a regular Si-Si bond near the SiO$_{2}$/relaxed Si$_{0.75}$Ge$_{0.25}$(001) interface (0.5 Å into the Si0.75Ge0.25 from interface 1, at a site bonded to 1 Ge + 1 O + 2 Si, Fermi level at the VBM of Si0.75Ge0.25) was studied in DFT-r2SCAN (remark: one site in one model; not checked against measurements), where its formation energy from the neutral site as built, charge 0 equals 0.00 eV.